DFT results

When the gas-phase protolysis SiH(N(CH3)2)3 + CH3SH → Si(N(CH3)2)3(SCH3) + H2 is calculated with ωB97M-V//ωB97X-D3(BJ), the 298 K reaction enthalpy is -56.7 kJ mol⁻¹, the ΔG_rxn (100 °C, 1 bar) is -36.9 kJ mol⁻¹, the ΔG_rxn (200 °C, 1 bar) is -31.8 kJ mol⁻¹, the ΔG_rxn (300 °C, 1 bar) is -27.1 kJ mol⁻¹ and the ΔG_rxn (400 °C, 1 bar) is -22.5 kJ mol⁻¹.